DFT results

- KCuS (Cmcm): DFT (LDA) volume per atom 28.3 Å³ per atom